{"compound": "hydroxyl-covered α-Al2O3(1-102) bearing 4.1 bridging and 4.1 terminal OH per nm²", "system": "surface Al atom (bonded to 6 O; 1.7 Å below the adsorbate-free surface's top heavy atom) beside reacted HBr (split into Br (on Al) and H (on O)), at a coverage of 0.82/nm²", "method": "PBEsol ΔSCF on r2SCAN+rVV10 geometries", "remark": "its lab check passed, but had no case like this; its calibration, in a metal, may not carry over; other products may be lower", "core-level Al 2p3/2 binding energy (from the vacuum level of the adsorbate-free surface, calibrated to one measured line) [eV]": 78.96}